GaO₄Sb (P2/c) by r2SCAN → mass per unit volume 6.69 g/cm³, energy relative to competing phases 17 meV per atom, E_coh per atom 4.57 eV atom⁻¹ [experiment: GaO4Sb (tetragonal, P42/mnm): density = 6.57 g/cm³ (powder, from lattice parameters, X-ray density)]
CuSbSr (P6₃/mmc) by r2SCAN → mass per unit volume 5.79 g/cm³, energy relative to competing phases -55 meV per atom, E_coh per atom 3.58 eV atom⁻¹
fluorite-type BaBr₂ by r²SCAN+rVV10 → magnetic moment 0.00 μB/atom
Si: silicon with 3 Si and 1 H added, in charge state +1, structure bf7855 by our DFT code (PBEsol) → energy relative to the starting structure 0.51 eV
As₄S₄Se₂Ti₃ (P3̄m1) by r2SCAN → E_f -0.99 eV atom⁻¹
BN (P6̄m2) by DD-r²SCANH → minimum direct energy gap less the fundamental gap with the dielectric-dependent hybrid DD-r²SCANH 0.28 eV
AcAlF₆ (R3̄) by r²SCAN+rVV10 → magnetic moment 0.00 μB/atom
Au₂Np (P6/mmm) by r2SCAN → mass per unit volume 15.50 g/cm³, energy relative to competing phases -51 meV per atom, E_coh per atom 4.39 eV atom⁻¹, D(EF) 0.77 per eV per atom
Br₃SrTl (Cmcm) by HSE06 → computed energy band gap 4.46 eV
Ni₂SbTe₂ (Amm2) by r2SCAN → mass per unit volume 7.72 g/cm³, energy relative to competing phases 40 meV per atom, E_coh per atom 3.50 eV atom⁻¹, D(EF) 0.55 per eV per atom
1.15-µm-thick GaAs layer doped at 1 × 10¹⁵ cm⁻³ by VASP (PBE) → breakdown voltage 26.9 V, log10 of the tunneling current at the breakdown voltage 2.64 A/cm², v_drift of electrons at breakdown 0.552 10⁷ cm/s, field at which the hole impact ionization coefficient reaches 10⁴ cm⁻¹ 0.215 MV/cm
FInO (Fddd) by r²SCAN+rVV10 → mass per unit volume 6.40 g/cm³, energy relative to competing phases 74 meV per atom, E_coh per atom 4.41 eV atom⁻¹ [experiment: density = 6.6 g/cm³]
CsPt (Cmcm) by PBE → mean atomic volume 38.0 Å^3/atom
AlO₄Ta (I4₁md), (100) face by r2SCAN → surface energy σ 1.06 J/m^2
LiS₂Sn (P3̄m1), (011̄1) face by r²SCAN+rVV10 → work function Φ 4.16 eV
ClGaZr (P4/nmm) by r²SCAN+rVV10 → mean atomic volume 19.2 Å^3/atom